DFT results

a-SiO2 (4.1 OH/nm²), tetrakis(dimethylamido)hafnium adsorbed on a full inhibitor layer of acetic acid (bound by AcOH + OH* → C2H3O2* + H2O; 3.4 per nm²), less one molecule per cell,, 1.45 nm² surface unit cell, gas-phase pressure of 10 Pa by transition-state theory on ωB97M-V//r2SCAN+rVV10 (remark: not checked against measurements; one patch of a glass that a learned potential made; the slab has a lower form; with estimated vibrations) -> log10 of the equilibrium fractional coverage by the intact molecule at 250 °C, ignoring reactions -8.9
a-InGaZnO4 (cooling rate 270 K/ps), O atom (bonded to 2 Ga and 2 Zn; to 2 Ga and 1 Zn without the defect; 3.54 Å from the defect) at an O vacancy (charge 0; the missing O was bonded to 2 In, 1 Ga and 1 Zn; nearest metals Zn at 1.8 Å, In at 1.9 Å, In at 2.7 Å, Ga at 3.3 Å and Ga at 3.5 Å) by r2SCAN (remark: such values missed their lab check; a learned potential made the glass; includes a lasting rearrangement of the glass) -> oxygen-17 quadrupolar coupling C_Q 3.34 MHz, quadrupolar asymmetry 0.67